ordered Zr0.5Ti0.5Pd (P2_1/m, No. 11) by DFT (r2SCAN) → stiffness matrix element C46 1.4 GPa
Mg2PSe (Cmmm, No. 65) by r2SCAN shifted to the HSE06 gap → refractive index along the a axis at 589 nm 2.88, refractive index n along [010] at λ = 589 nm 2.82, index of refraction for c-polarized light (589 nm) 2.73
Ga2CoTa3C (Fd-3m, No. 227) by DFT (r2SCAN) → Co-projected spin moment magnitude from a calculation with spin-orbit coupling 0.28 μ_B
Ba2LaPaAs4 (P2/m) by r2SCAN+rVV10 → E_form -1.49 eV per atom
Sr2Cs3Br4Cl3 (Imm2, No. 44) by r2SCAN+rVV10 → main component Vzz of the EFG tensor at Sr 2.13 ×10²¹ V/m², Sr-site field-gradient asymmetry parameter 0.30, Sr quadrupolar coupling constant CQ (absolute value) 15.7 MHz, highest Sr NQR frequency 2.60 MHz
OsSc3O (Cmcm, No. 63) by DFT (r2SCAN) → resistivity × MFP, worst axis 37.6 ×10⁻¹⁶ Ω m²
MgCuLiF6 (P4_2nm, No. 102) by DFT (r2SCAN) → mh* along c 32 m₀
Pt5Mg6 (Cmmm, No. 65) by DFT (r2SCAN) → hyperbolic spectral bandwidth Δ(ħω) 0.00 eV, mean imaginary part of the interband dielectric function from 800 to 2500 nm 42